First-principles data

TiN/o-Hf0.5Zr0.5O2/TiN stack in short circuit ((001)-oriented Pca2_1 film, Ti-terminated (111) electrodes), 8 cation planes thick, ordered alloy, rock-salt TiN strained to fit the film, abrupt single-domain model, polarization counted from cubic fluorite, with Zr in place of all the outermost cations at its top interface, at the bottom electrode by r2SCAN+rVV10 (remark: this method missed its lab check; includes any change in the interface's bonding) => effective screening length 0.043 Å